First-principles data

AlGaCu2O4 (P-3m1, #164) by PBEsol, with HSE06's band energies => weighted hole mobility μ(m*_DOS/m_e)^(3/2) 850 cm²/(V s), μ_h ⊥ c (tetragonal, trigonal or hexagonal) 16 cm²/(V s)
chalcopyrite CdGeP2 (I-42d) by PBEsol, with HSE06's band energies => weighted hole mobility μ(m*_DOS/m_e)^(3/2) 110 cm²/(V s), μ_h ⊥ c (tetragonal, trigonal or hexagonal) 410 cm²/(V s)